{"formula": "Br2ClIPb2", "sg": "Pmc2_1", "xc": "optB88-vdW", "net magnetization [μ_B/atom]": 0.00}
{"formula": "Ge2InO7Y", "sg": "C2", "xc": "HSE06", "net magnetization [μ_B/atom]": 0.00}